Computed values

wurtzite Al0.67Sc0.33N with Mg on 6.25% of the cation sites and compensating vacancies on 2.08% of the N sites, stress-free, one quasi-random Al29Sc16Mg3N47 cell / r²SCAN+rVV10 (remark: the same calculation in HSE06 missed its lab check) / calculated electronic band gap (counting any defect levels) 1.84 eV
hexagonal Ru (space group P6_3/mmc), P interstitial migration, fastest diffusion direction [001], 1 bar P2, dilute limit assumed, compound formation neglected / RPBE + harmonic transition-state theory on rescaled r²SCAN geometries and vibrations (remark: not checked against measurements; the small cell strains the interstitial, raising its energy; the small cell strains the saddle, raising its energy) / log₁₀[Φ/(atoms m⁻¹ s⁻¹)] at 100 °C -28.2 / log₁₀[Φ/(atoms m⁻¹ s⁻¹)] at 400 °C -7.9 / log₁₀[Φ/(atoms m⁻¹ s⁻¹)] at 800 °C 1.5
gas-phase dissociative electron attachment e⁻ + SbH2Me → SbH2⁻ + CH3 / ωB97M-V//ωB97X-D3(BJ) (remark: not checked against measurements) / thermochemical threshold at 0 K 1.07 eV
rhombohedral MoAl5 (space group R-3c), off-stoichiometric, +0.2 at.% Mo / r²SCAN + dilute-defect thermodynamics (remark: this method missed its lab check on diffusion in compounds; uses lower magnetic states in which it wasn't relaxed) / total effective activation energy Q for diffusion perpendicular to the c axis by the Al antisite/vacancy defect pair at 300 °C, sum of formation and migration terms 10.34 eV
a free-standing (-101) film of 8 cation layers cut from monoclinic (P21/c) HfO2, 2×1 cell, bare / r²SCAN+rVV10 (remark: not checked against measurements) / modulus of the in-plane polar displacement uIP (cations relative to anions, slab centre) 0.022 Å / mid-film cation–anion polar displacement (out-of-plane magnitude) 0.000 Å
gaseous AlMe2(NEtMe), name: (ethylmethylamido)dimethylaluminium / ωB97X-D3(BJ) / center–ligand internuclear distance R(Al–C) 1.955 Å / Al–N interatomic distance 1.781 Å / angle subtended at Al by two C atoms 124 deg / θ(C–Al–N) 118 deg
gaseous Si(O)Me⁻, singlet, anion of: methyloxosilicon / ωB97X-D3(BJ) / net atomic charge of silicon in the Hirshfeld scheme -0.10 e / net atomic charge of oxygen in the Hirshfeld scheme -0.60 e / Hirshfeld charge on the CH₃ ligand -0.30 e
an isolated pair of neutral Cl and Ir atoms, lowest electronic state found, relative to the separate atoms / scalar-relativistic ωB97M-V (remark: not checked against measurements; lacks spin-orbit coupling, which matters here) / interatomic potential at 1.6 Å 3.728 eV / interatomic potential at 1.8 Å -1.392 eV / interatomic potential at 2 Å -3.147 eV
non-crystalline In-Zn oxide of metal composition In:Zn = 1:2, Zn atom (neighbours O at 1.92, 1.97 and 2.00 Å; H at 1.75 Å; nearest metal In at 2.78 Å; 1.75 Å from the defect) at an O vacancy holding one H (charge +1; as H on metal; the missing O was bonded to 2 In and 2 Zn; nearest metals Zn at 2.0 Å, Zn at 2.1 Å, In at 2.1 Å, In at 2.4 Å and Zn at 3.4 Å) / HSE06 on r²SCAN geometries (remark: such values missed their lab check; a learned potential made the glass) / ⁶⁷Zn NQCC (C_Q) 26.2 MHz / EFG asymmetry parameter η 0.77
orthorhombic AlCu3 (space group Pmmn), hop of a host Cu atom into an adjacent Cu vacancy, 2.56 Å hop between equivalent Cu(4e) sites, fractional vector (-0.5, 0, -0.33), a < b / r²SCAN + a wind-force scattering model (remark: this method missed its lab check) / electron-wind coefficient K = Z*_wind ρ for current along the jump (negative for a push along the electron flow) -70 μΩ-cm / wind effective valence times resistivity, K, for current flow parallel to a (negative sign for a wind force along the electron flow) -96 μΩ-cm / wind-force parameter K = Z*w ρ for c-axis current (negative when the electron wind pushes the atom along the electron flow) -18 μΩ-cm
the gas-phase reaction [GeCl2]2 → 2 GeCl2 / ωB97M(2)//PBE0-D3(BJ) (remark: not checked against measurements) / dissociation enthalpy ΔH at 298 K 69.1 kJ mol⁻¹
cubic Si (space group Fd-3m), Ti replacing Si at the coherent twin interface with (111) twin plane, charge state 0 / r²SCAN (VASP) (remark: not checked against measurements; no larger than its uncertainty) / Δγ per 1% of sites (dilute random solution estimate) -0.2 mJ/m²
SiOCH model surface of methylated a-SiO2 (2.8 Si-CH3/nm², 1.4 OH/nm²), 1,3-diisopropylimidazol-2-ylidene adsorbed, supercell area of 1.45 nm² / r²SCAN+rVV10 (remark: one patch of a glass that a learned potential made; the slab may have a lower form) / change in the cell's dipole moment on adsorption (positive if its positive end points outward) 1.02 e Å / shift in the adsorption energy due to zero-point vibrations 0.08 eV / entropy change upon adsorption within the harmonic approximation, T = 250 °C, p = 1 bar -202 J/(mol K)
Al (space group Fm-3m), Pd on Al's site at the top of the slip by 1/6[11-2] on (111) / PBEsol on r²SCAN geometries (remark: not checked against measurements) / segregation energy at the site closest to the fault plane (negative = bound) 0.021 eV / E_seg at the most stable site near the fault, negative for binding -0.035 eV
isolated system of one neutral phosphorus atom and one neutral bismuth atom, lowest state identified, atoms colliding head-on, vs. initial relative kinetic energy / scalar-relativistic PBE0 (remark: not checked against measurements) / minimum internuclear distance at a collision energy of 300 eV 0.852 Å / minimum internuclear distance at a collision energy of 1000 eV 0.608 Å / minimum internuclear distance at a collision energy of 3000 eV 0.4222 Å
NH2 adsorbed on the Mo(110) surface precovered with 3.6 × 10^14 Br atoms/cm², A = 1.12 nm² / r²SCAN+rVV10//rev-vdW-DF2 (remark: the same calculation in rev-vdW-DF2 missed its lab check on clean surfaces) / formation energy relative to NH3(g) and H2(g) -1.26 eV / adsorption energy penalty vs. the clean surface (positive = weaker binding) 0.05 eV
BH2N(C(CH3)(NCH3))(CH3)/Cu(111) / rev-vdW-DF2 / d_min(B–Cu), adsorbate B to surface Cu 2.17 Å / d_min(H–Cu), adsorbate H to surface Cu 1.78 Å / d_min(N–Cu), adsorbate N to surface Cu 2.06 Å / r_max(B–H), adsorbate-internal bonds 1.26 Å / B-N bond length of the adsorbed species 1.50 Å / r_max(N–C), adsorbate-internal bonds 1.47 Å
monoclinic ZnGaInO4 (space group P2/m), Zn-on-In antisite (ZnIn), cation-ordered structure, In site coordinated by 6 O, average distance 2.19 Å, total magnetic moment 1 μB for q = 0 and 0 μB for q = -1, metastable configuration for q = -1 / HISS (remark: the carrier changes its orbital on the way; such barriers missed their lab check, and real ones can be far lower) / classical electron trapping barrier from configuration-coordinate potential energy curves, defect charge 0 before capture 0.53 eV / Marcus electron-capture barrier, q = 0 0.76 eV / Marcus barrier for hole capture in charge state -1 0.01 eV
bare TiO2-terminated tetragonal SrTiO3(001), etch step *Ti + *OH + HCl(g) → *Ti-Cl + H2O(g) (HCl turning OH into H2O, with its Cl going to Ti; once the site has reacted with 1 HCl), cell area 1.21 nm² / transition-state theory on ωB97M-V//r²SCAN+rVV10 (remark: not checked against measurements; a barrierless path may exist; the barrier may be largely the molecule's release from another site; the products lie above the transition state) / log10 of the gas-surface reaction rate per open site in s⁻¹ at 1 Torr and 600 °C, gas phase as the initial state 4.8 / common logarithm of the elementary-step rate constant in s⁻¹ at 25 °C, referenced to the adsorbed state 6.2 / common logarithm of the elementary-step rate constant in s⁻¹ at 250 °C, referenced to the adsorbed state 9.2 / common logarithm of the elementary-step rate constant in s⁻¹ at 600 °C, referenced to the adsorbed state 10.7
bare Co(0001) surface, ordered monolayer of the alkyne C14H26 (R-C≡CH → RCC* + ½ H2, R = dodecyl), packing density 3.81 molecules/nm², 1 per supercell / rev-vdW-DF2 (remark: this kind of calculation missed its lab check; such tilts were far too large) / chain tilt angle from the surface normal 49 deg
MoO2Cl2 adsorbed on Si-terminated Mo3Si(110) / rev-vdW-DF2 / ΔZPE of adsorption 0.02 eV / net adsorbate charge (Bader partitioning of the electron density) -2.79 e / adsorbate-induced work function change, one adsorbate per 1.35 nm² 0.48 eV / largest harmonic frequency of the adsorbed species 626 cm⁻¹
HfO2 in the polar orthorhombic phase (space group Pca2_1, No. 29) with uncompensated V_O on 3.12% of O sites, (001) film at 0% biaxial strain, Hf32O62 cell, uniform polarization reversal with the polar and spacer layers swapping roles / DFT-LDA (remark: the same calculation in r2SCAN+rVV10 missed its lab check; real films switch at far lower fields) / intrinsic coercive field from max. dE/dP along the path, forward switching 18.6 MV/cm / Ec,int from the path's maximum slope, backward direction 15.5 MV/cm
interstitial H in non-crystalline In-Zn oxide of metal ratio In:Zn = 2:1, independent structural model 3 with 168 atoms / HSE06 hybrid DFT (remark: a learned potential made the glass; not checked against measurements; the RPA puts such levels lower in energy) / E_CBM − ε(+1/-1) for the lowest-energy site at each q (hydride only at q = -1) -1.41 eV / depth of the thermodynamic transition level ε(+1/-1) below the CBM, using the most stable site for each charge -0.83 eV
Si–Ge bond cleavage in SiH2(GeH3)-GeH3 (SiGe cluster model) by HO2⁻ in aqueous solution with the anion's O–O bond left intact, with 3 extra explicit water molecules and 1 M etchant, via an associative route / ωB97M-V/C-PCM//B3LYP-D4 (remark: this method missed its lab check) / reactant-complex free energy at 25 °C, referenced to the free reactants 29.9 kJ mol⁻¹ / ΔG_TS1 relative to the sum of the isolated reactants (Si–O bond making, T = 25 °C) 25.8 kJ mol⁻¹ / Gibbs energy change from the separated reactants to the first intermediate (adduct) at 25 °C 4.0 kJ mol⁻¹ / Gibbs free energy of the second intermediate (bond cleaved, new group on the central atom) relative to the separated reactants at 25 °C 18.8 kJ mol⁻¹ / Gibbs free energy change at 25 °C from the isolated reactants to the third transition state (transfer of hydrogen) 25.5 kJ mol⁻¹ / ΔGPC relative to isolated reactants (T = 25 °C) -53.5 kJ mol⁻¹